DFT results

## RhAlCl6, Ni_Rh in a sheet, substitution level 1/4
PET-OMat-S (machine-learned potential) results
substitutional energy: 0.48 eV